Calculations on the aqueous equilibrium [Ce(H2O)8]³⁺ + C2O4²⁻ ⇌ [Ce(C2O4)(H2O)7]⁺ + H2O (ligand, in any protonation state: oxalate) with ωB97M-V/SMD//B3LYP-D4 with no outer waters (remark: this method missed its lab check; the method's mean absolute error on like measurements is 9.3 log units) yield a log10 of the stability constant at 25 °C of 14.2 and a standard-state reaction Gibbs free energy (25 °C) of -81.1 kJ/mol.